DFT (LDA) run on Ta₂RuNiSi₂ (space group R3m, #160), neutral Ta monovacancy (next to 1 Ni and 3 Ru), pure-element reservoirs, 24-atom supercell (remark: doubtful: it includes the strain energy of another functional's geometry) finished: defect formation energy = 3.42 eV
PET-OMat-S (machine-learned potential) run on Li2MgSi (space group F-43m), neutral Li vacancy (next to 4 Li and 4 Mg), 64-atom cell, from the pure elements finished: defect formation energy = -0.11 eV
rVV10 run on Hf₄ZrSe₈Te₂ (space group P3m1, #156), neutral Se monovacancy (site 5 of 8), pure-element reservoirs, 45-atom supercell finished: defect formation energy = 3.10 eV
DFT-PBEsol run on Sr3GeO (space group Imma), neutral O interstitial, 30-atom cell, from the pure elements finished: defect formation energy = -3.88 eV
r2SCAN+D3(BJ)-ATM run on HfTaS₂Te₂ (space group P3m1, #156), neutral Hf-on-Ta antisite defect, pure-element reservoirs, 24-atom supercell finished: defect formation energy = -1.84 eV
SG4 run on Ba₃Mg₂Al₇ (space group C2/m, #12), neutral Mg monovacancy, pure-element reservoirs, 36-atom supercell (remark: doubtful: it includes the strain energy of another functional's geometry) finished: defect formation energy = 1.18 eV
DFT (r2SCAN) run on HfTi4C2N3 (space group C2/m), neutral N vacancy (next to 2 Hf and 4 Ti), 30-atom cell, from the pure elements (remark: doubtful) finished: defect formation energy = 3.16 eV
hybrid DFT (HSE06) run on Hf₂TaNbC₄ (space group R3̄m, #166), neutral Nb monovacancy, pure-element reservoirs, 32-atom supercell (remark: doubtful: it includes the strain energy of another functional's geometry) finished: defect formation energy = 7.39 eV
hybrid DFT (HSE06) run on PdZn₈ (space group I4/mmm, #139), neutral Zn monovacancy (next to 2 Pd and 10 Zn), supercell of 27 atoms, under zinc-rich conditions (remark: doubtful: it includes the strain energy of another functional's geometry) finished: defect formation energy = 0.26 eV
r2SCAN+D3(BJ) run on Zr₂TiVS₈ (space group P3̄m1, #164), neutral S monovacancy (site 1 of 4), pure-element reservoirs, 36-atom supercell finished: defect formation energy = 1.98 eV
MACE-MPA-0 (machine-learned potential) run on ScCr₂Pd₉ (space group P4/mmm, #123), neutral Cr-on-Pd antisite defect (site 3 of 4), pure-element reservoirs, 48-atom supercell (remark: not the ground state) finished: defect formation energy = 0.70 eV
SCAN+rVV10 run on Ca9Bi3N2 (space group P-3m1), neutral C interstitial, 28-atom cell, from the pure elements (remark: doubtful: it includes the strain energy of another functional's geometry) finished: defect formation energy = -0.69 eV
SG4 run on SrCa₃Zn₂ (space group P4mm, #99), neutral Sr monovacancy, pure-element reservoirs, 24-atom supercell finished: defect formation energy = 1.57 eV
DFT-PBEsol run on Co3Ni3Cu (space group P63/m), neutral Ni vacancy, 28-atom cell, from the pure elements finished: defect formation energy = 1.75 eV
hybrid DFT (HSE06) run on Hf₄SeS (space group P6̄m2, #187), neutral Se-on-S antisite defect, pure-element reservoirs, 24-atom supercell (remark: doubtful: it includes the strain energy of another functional's geometry) finished: defect formation energy = 0.73 eV
hybrid DFT (HSE06) run on La₂Zn₂In₃ (space group P2₁/m, #11), neutral In monovacancy (6-fold site), pure-element reservoirs, 28-atom supercell (remark: doubtful: it includes the strain energy of another functional's geometry) finished: defect formation energy = 2.03 eV